{"compound": "SrMnF6", "space_group": "R-3m", "method": "hybrid DFT (HSE06)", "unit-cell parameter a [Å]": 7.176, "unit-cell edge length c [Å]": 6.816, "mass per unit volume [g cm⁻³]": 4.204, "mean nearest-neighbour distance [Å]": 1.913, "measured": "a = 7.02, c = 6.78 Å (BaGeF6 type, powder, X-ray diffraction), density 4.43 g/cm³ (BaGeF6 type, powder, X-ray density)"}
{"compound": "Li5BrI4", "space_group": "I4/mmm", "method": "DFT-PBEsol", "heat of formation [eV/atom]": -1.43}
{"compound": "YZnNiGe2", "space_group": "I-4m2", "method": "PET-OMat-S (machine-learned potential)", "remark": "without LO-TO splitting", "maximum zone-center phonon frequency (no LO-TO splitting) [cm-1]": 255}
{"compound": "Ga3AlN3P", "space_group": "P3m1", "method": "hybrid DFT (HSE06)", "Debye temperature from elastic wave velocities [K]": 570.4}
{"compound": "PdSnBi2", "space_group": "Cmmm", "method": "DFT-PBEsol", "V/N [A^3/atom]": 26.7}
{"compound": "BeZn5SSe5", "space_group": "Pm", "system": "P = 1.5 GPa", "method": "B1WC", "calculated energy gap [eV]": 2.68}
{"compound": "Sr4Te3", "space_group": "R-3m", "method": "PET-OMat-S+D3(BJ) (machine-learned potential)", "remark": "without LO-TO splitting", "maximum zone-center phonon frequency (no LO-TO splitting) [cm-1]": 150}
{"compound": "A15 Nb3Au", "system": "(110)-plane biaxial strain: +0.5%", "method": "hybrid DFT (HSE06)", "remark": "without LO-TO splitting", "maximum zone-center phonon frequency (no LO-TO splitting) [cm-1]": 189}